KSb (P21/c); r2SCAN+rVV10; electron effective mass along b: 0.39 m0; effective mass of conduction electrons along a direction inclined 5° to the reciprocal lattice vector a*: 0.51 m0; conduction-band effective mass at 5° from the c axis: 0.71 m0
C13H7F4N (Pc); r2SCAN+rVV10; average Bader volume of C: 9.8 Å^3; average Bader volume of H: 6.4 Å^3; average Bader volume of N: 15.6 Å^3; average Bader volume of F: 15.5 Å^3
Zn2LaSi2 (P4/mmm); r²SCAN; ε′(633 nm): -0.84; ε2 at 633 nm: 25
GaZnAuNb (Pmmm); r²SCAN; per-atom electron population of the occupied Ga(4s) states: 1.2; centroid of the occupied Ga 4s PDOS (EF = 0): -6.81 eV; per-atom electron population of the occupied Ga(4p) states: 2.5; centroid of the occupied Ga 4p PDOS (EF = 0): -3.59 eV
Rb10Te4Se (I4/m); r2SCAN+rVV10; ⟨q_Bader⟩(Rb): 0.76 e; ⟨q_Bader⟩(Te): -1.51 e; ⟨q_Bader⟩(Se): -1.54 e
C8H8F4I2N2 (P21/c); r2SCAN+rVV10; energy separation between the two highest valence bands: 0.00 eV
Zr2PdGa (P4/mmm); r²SCAN; lightness (L*): 79; a* value: 2; b* (CIELAB color): 15; C* (CIELAB color): 15
Rh2HgS4 (Fd-3m); r²SCAN; theoretical Eg (direct): 0.96 eV; theoretical SOC-corrected band gap: 0.87 eV